DFT results

r2SCAN predicts that Y-doped monoclinic HfO2 (P21/c) with Y on 6.25% of cation sites and charge-compensating vacancies on 1.56% of O sites (clamped to the polar phase's (001) plane at -3% biaxial strain, in its own lowest orientation, one quasi-random Hf30Y2O63 cell) (remark: not checked against measurements) has a film energy relative to the polar orthorhombic phase (Pca2_1) film of -38.3 meV per formula unit. HSE06 on r²SCAN+rVV10 geometries gives antipolar orthorhombic (Pbca) HfO2 doped with 6.25 cat.% Ca, charge-compensated by oxygen vacancies on 3.12% of the O sites (clamped to the polar phase's (111) plane at 0% biaxial strain, in its own lowest orientation, one quasi-random Hf30Ca2O62 cell) (remark: not checked against measurements) a film energy relative to the polar orthorhombic phase (Pca2_1) film of -15.0 meV per formula unit. HSE06 on r²SCAN+rVV10 geometries gives antipolar orthorhombic (Pbca) Hf0.5Zr0.5O2 with Ga on 12.5% of the cation sites and compensating vacancies on 3.12% of the O sites (clamped to the polar phase's (111) plane at 0% biaxial strain, in its own lowest orientation, one quasi-random Hf14Zr14Ga4O62 cell) (remark: not checked against measurements) a film energy relative to the polar orthorhombic phase (Pca2_1) film of 33.6 meV per formula unit.